Simulation summary

According to DFT (r2SCAN), BaF6PdSr in #41 has a largest longitudinal e of 0.05 C/m², a largest longitudinal d of 1.5 pC/N, a largest shear d of 4.2 pC/N, a size of hydrostatic d of 0.4 pC/N, a largest longitudinal g of 25.9 mV m/N and a largest thickness coupling k2 of 0.1 %.
At the r2SCAN+rVV10 and r2SCAN level, AsS2 in #4 shows a largest longitudinal e of 0.10 C/m², a largest longitudinal d of 2.2 pC/N, a largest shear d of 3.2 pC/N, a size of hydrostatic d of 1.8 pC/N, a largest longitudinal g of 33.8 mV m/N and a largest thickness coupling k2 of 0.3 %.
According to r2SCAN+rVV10 and r2SCAN, Al2BiSb in #122 has a largest longitudinal e of 0.17 C/m², a largest longitudinal d of 2.3 pC/N, a largest shear d of 4.0 pC/N, a size of hydrostatic d of 0.0 pC/N, a largest longitudinal g of 19.2 mV m/N and a largest thickness coupling k2 of 0.2 %.
According to r2SCAN+rVV10 and r2SCAN, wurtzite aluminum antimonide has a largest longitudinal e of 0.10 C/m², a largest longitudinal d of 1.0 pC/N, a largest shear d of 1.0 pC/N, a size of hydrostatic d of 0.3 pC/N, a largest longitudinal g of 9.4 mV m/N and a largest thickness coupling k2 of 0.1 %.
At the DFT (r2SCAN) level, Ga2GeNa2S6 in #43 shows a largest longitudinal e of 0.54 C/m² and a size of hydrostatic d of 0.5 pC/N.
According to r2SCAN+rVV10 and r2SCAN, magnesium indium telluride in #111 has a largest longitudinal e of 0.19 C/m², a largest longitudinal d of 4.5 pC/N, a largest shear d of 8.2 pC/N, a size of hydrostatic d of 0.0 pC/N, a largest longitudinal g of 47.0 mV m/N and a largest thickness coupling k2 of 0.7 %.
According to DFT (r2SCAN), Ba2InLaO5 in #36 has a largest longitudinal e of 0.17 C/m², a largest longitudinal d of 1.8 pC/N, a largest shear d of 5.5 pC/N, a size of hydrostatic d of 1.5 pC/N, a largest longitudinal g of 9.9 mV m/N and a largest thickness coupling k2 of 0.2 %.
At the r2SCAN+rVV10 and r2SCAN level, calcium diformate in #96 shows a largest longitudinal e of 0.00 C/m², a largest longitudinal d of 0.0 pC/N, a largest shear d of 4.4 pC/N, a size of hydrostatic d of 0.0 pC/N, a largest longitudinal g of 0.0 mV m/N and a largest thickness coupling k2 of 0.0 %.